Calculated properties

## Si, vanadium in an interstitial position, charge +2, spin 3/2, about Td symmetry, nucleus: Si with 4 Si at 2.35 to 2.36 Å, 4.53 Å from the atom with the most spin, mean of 12 alike
HSE06 results
remark: the isotropic part lacks core polarization
²⁹Si A-tensor principal component of least magnitude: 0.31 MHz
²⁹Si A-tensor principal component of second-largest magnitude: 0.43 MHz
²⁹Si HF tensor principal value Aii (largest in magnitude): 0.81 MHz

## 4H-SiC in P63mc, F on C's site next to a vacancy of C, 4H polytype, charge +2, spin 1/2, on the quasi-cubic site of C and the quasi-cubic site of C, about C1 symmetry, nucleus: Si with 3 C at 1.86 to 1.91 Å and 1 Si at 2.60 Å, 3.2 Å from the atom with the most spin
HSE06 results
remark: the isotropic part lacks core polarization
²⁹Si A-tensor principal component of least magnitude: -181 MHz
²⁹Si A-tensor principal component of second-largest magnitude: -183 MHz
²⁹Si HF tensor principal value Aii (largest in magnitude): -256 MHz

## low quartz (SiO2), copper–nitrogen defect pair (Cu_{i}–N_{O}), charge +2, spin 1, about C1 symmetry, nucleus: Si with 3 O at 1.57 to 1.64 Å and 1 N at 1.77 Å, 1.77 Å from the atom with the most spin, mean of 2 alike
HSE06 results
remark: the isotropic part lacks core polarization
²⁹Si A-tensor principal component of least magnitude: 15.1 MHz
²⁹Si A-tensor principal component of second-largest magnitude: 16.2 MHz
²⁹Si HF tensor principal value Aii (largest in magnitude): 16.8 MHz